{"compound": "orthorhombic Al₃As₂GaSb₂", "space_group": "#42", "method": "PET-OMAD-S (machine-learned potential)", "lowest optical phonon frequency at Γ (imaginary shown as negative) [1/cm]": 71.56}
{"compound": "SnGeO4", "space_group": "Cmmm", "system": "+4.5% uniaxial strain along [100]", "method": "PET-MAD-S 1.6 (machine-learned potential)", "lowest optical phonon frequency at Γ (imaginary shown as negative) [1/cm]": 150.5}
{"compound": "trigonal AsBrHg₂", "space_group": "#156", "method": "PET-OMat-S (machine-learned potential)", "lowest optical phonon frequency at Γ (imaginary shown as negative) [1/cm]": 10.89}
{"compound": "MoSe2", "system": "sheet, on the lattice of NbSe2", "method": "PET-OMat-S (machine-learned potential)", "lowest optical phonon frequency at Γ (imaginary shown as negative) [1/cm]": 152.5}
{"compound": "tetragonal Ga₂InP₃", "space_group": "#119", "system": "under uniaxial strain of -3.6% in the [100] direction, other dimensions fixed", "method": "PBEsol", "lowest optical phonon frequency at Γ (imaginary shown as negative) [1/cm]": 67.33}
{"compound": "rhombohedral As₃BGa₆Sb₄", "space_group": "#160", "method": "PET-OMat-S (machine-learned potential)", "lowest optical phonon frequency at Γ (imaginary shown as negative) [1/cm]": 28.95}
{"compound": "ordered In₀.₅Ga₀.₅Te", "system": "isolated sheet", "method": "r2SCAN", "lowest optical phonon frequency at Γ (imaginary shown as negative) [1/cm]": 36.28}
{"compound": "TaVO5", "space_group": "Pmn21", "system": "+0.8% biaxial strain in the (010) plane", "method": "PBE", "lowest optical phonon frequency at Γ (imaginary shown as negative) [1/cm]": 36.10}
{"compound": "trigonal Be₂HgSTe₂", "space_group": "#156", "method": "PET-OMat-S (machine-learned potential)", "lowest optical phonon frequency at Γ (imaginary shown as negative) [1/cm]": 25.24}
{"compound": "rhombohedral ordered PbS₀.₅Se₀.₅", "space_group": "#166", "method": "RPBE", "lowest optical phonon frequency at Γ (imaginary shown as negative) [1/cm]": 40.79}
{"compound": "tetragonal HfNbO₄", "space_group": "#88", "method": "MACE-MPA-0 (machine-learned potential)", "lowest optical phonon frequency at Γ (imaginary shown as negative) [1/cm]": 34.27}
{"compound": "CuAu-I Al₀.₅Ga₀.₅As", "method": "PBE", "lowest optical phonon frequency at Γ (imaginary shown as negative) [1/cm]": 86.28}